{"formula": "monoclinic ZrO2", "sg": "P21/c", "case": "Cl on O's site next to Y on Zr's site, charge +1, spin 1/2, on the O site with 3 Zr at a mean 2.09 Å, about C1 symmetry, nucleus: Y with 6 O at 2.17 to 2.36 Å and 1 Cl at 2.74 Å, part of the defect, 3.76 Å from the atom with the most spin", "xc": "hybrid DFT (HSE06)", "remark": "this charge is never the stable one", "net spin on the atom (in its Voronoi cell) [electrons]": -0.001, "net d spin on the atom (in its PAW sphere) [electrons]": -0.001}
{"formula": "ordered Hf0.5Zr0.5O2", "sg": "Pc, No. 7", "case": "La_Zr-Y_Hf complex, polar orthorhombic phase, Hf and Zr in alternate (001) planes, charge -1, spin 1/2, about C1 symmetry, nucleus: La with 8 O at 2.27 to 2.84 Å, part of the defect, 2.33 Å from the atom with the most spin", "xc": "hybrid DFT (HSE06)", "remark": "this charge is never the stable one", "net spin on the atom (in its Voronoi cell) [electrons]": 0.030, "net s spin on the atom (in its PAW sphere) [electrons]": 0.003, "net p spin on the atom (in its PAW sphere) [electrons]": 0.019, "net d spin on the atom (in its PAW sphere) [electrons]": 0.006, "net f spin on the atom (in its PAW sphere) [electrons]": 0.004}
{"formula": "4H-carborundum", "case": "Au_Si defect, 4H polytype, charge +1, spin 1, on the hexagonal site of Si, about Cs symmetry, nucleus: C with 4 Si at 1.88 to 1.89 Å, 6.38 Å from the atom with the most spin, mean of 3 alike", "xc": "r2SCAN on HSE06 geometries", "remark": "the ground state is unsure", "net spin on the atom (in its Voronoi cell) [electrons]": 0.037}
{"formula": "elemental silicon", "case": "In_Si-Te_Si complex, charge 0, spin 1/2, about C3v symmetry, nucleus: Si with 4 Si at 2.36 Å, 4.48 Å from the atom with the most spin, mean of 3 alike", "xc": "r2SCAN on HSE06 geometries", "remark": "the cell is far too small for this state", "net spin on the atom (in its Voronoi cell) [electrons]": 0.003}
{"formula": "monoclinic HfO2", "sg": "P21/c", "case": "Sn on Hf's site next to Sn on Hf's site, charge -1, spin 1/2, about C1 symmetry, nucleus: Sn with 6 O at 2.06 to 2.43 Å, part of the defect and with the most spin", "xc": "r2SCAN on HSE06 geometries", "remark": "this charge is never the stable one", "net spin on the atom (in its Voronoi cell) [electrons]": 0.388}
{"formula": "hexagonal La2O3", "sg": "P-3m1", "case": "Fe on La's site, charge 0, spin 5/2, about C3v symmetry, nucleus: La with 7 O at 2.33 to 2.74 Å, 3.36 Å from the atom with the most spin, mean of 3 alike", "xc": "DD-PBE0 on HSE06 geometries", "net spin on the atom (in its Voronoi cell) [electrons]": 0.000}